N_O (next to 2 Al, 1 Fe and 1 Mg) in AlFeMgO₄ (space group Imma, no. 74) (on 1 of 16 sublattice sites) was studied in TASK, where its total spin magnetic moment of the cell equals 1 μ_B and its max. atomic spin moment ms equals 4.181 μ_B. A two-dimensional structure of AsNbO₄ (space group P1̄, no. 2) (1 layer thick) was studied in HSE06+D3, where its calculated direct gap Eg,dir equals 4.558 eV. The (010) surface plane of Hf₂NiP (space group P2₁/m, no. 11) (5.3 Å thick film) was studied in DFT-PBEsol, where its electronic density of states near the Fermi level (within about 0.2 eV) equals 1.066 states/eV per atom. TaSe2 (space group Cmce) was studied in rVV10, where its a-axis lattice constant equals 3.502 Å, its unit-cell edge length b equals 6.048 Å, its lattice constant c equals 26.00 Å, its calculated density equals 8.177 g cm⁻³, its mean nearest-neighbor separation equals 2.633 Å and its avg. interlayer spacing equals 6.499 Å. As measured, TaSe2 (2H, P63/mmc) has a density of 8.66 g/cm³. Within WC, Pb_Sn in S₂Sn (space group I4₁/amd, no. 141) (on 1 of 8 sublattice sites) (remark: doubtful: it includes the strain energy of another functional's geometry) is found to have a substitution energy of 1.30 eV. ScOCl (space group Pmmn) was studied in r2SCAN+rVV10, where its formation energy per atom equals -3.34 eV/atom. Experimentally, ScOCl (Pmmn) has a formation enthalpy of -957.3 kJ/mol (298 K). Within DFT (LDA), CHfTeZr (space group P3̄m1, no. 164) is found to have an electronic density of states near the Fermi level (within about 0.4 eV) of 0.266 states/eV per atom. Te_S (site 4 of 4) in Hg₂S₂SeZn (space group Cm, no. 8) (on 1 of 12 sublattice sites) was studied in r2SCAN+SOC (remark: doubtful: it includes the strain energy of another functional's geometry), where its substitution energy equals 0.59 eV. Within DFT-PBEsol, neutral Pt_Hf in GaHf₂Pt₉ (space group P4/mmm, no. 123) (24-atom supercell, elemental reference states) is found to have an energy of formation of 5.06 eV. Within HSE12, Lu_Y (site 2 of 2) in Se₅SrY₄ (space group R3̄m, no. 166) (25% Lu substitution) is found to have an electronic density of states near the Fermi level (within about 0.4 eV) of 0.321 states/eV per atom. Cd7ZnSe5Te3 (space group P3m1) was studied in AK13, where its calculated largest energy gap near the Fermi level equals 1.377 eV and its calculated energy of the lowest unoccupied state relative to the highest occupied state equals 1.377 eV. Within PET-MAD-S 1.6 (machine-learned potential), Ag_Ru in Mo₃Ru (space group Pm3̄n, no. 223) (on 1 of 8 sublattice sites) is found to have a substitution energy of 1.93 eV. Within WC, As_Te (site 4 of 4) in Mo₂NbTe₈W (space group P6̄m2, no. 187) (on 1 of 32 sublattice sites) (remark: doubtful: the cells may differ in a second way, such as a distortion that only some of them made, so their differences needn't come from the stated change) is found to have an electronic density of states near the Fermi level (within about 0.4 eV) of 0.386 states/eV per atom. AgZnGaS3 (space group Cm) was studied in DFT-PBEsol, where its B0 equals 74 GPa. Within DFT-r2SCAN, neutral C_Si in C₂SiTa (space group P4̄m2, no. 115) (supercell of 32 atoms) is found to have an electronic density of states near the Fermi level (within about 0.4 eV) of 0.252 states/eV per atom. A (101̄0)-oriented film of CrGeTa (≈12-Å-thick layer, indices in the ordered crystal's lattice basis) was studied in HISS, where its electronic density of states near the Fermi level (within about 0.2 eV) equals 0.210 states/eV per atom, its spin polarization near the Fermi level equals -17.39 % and its max. atomic spin moment ms equals 3.162 μ_B.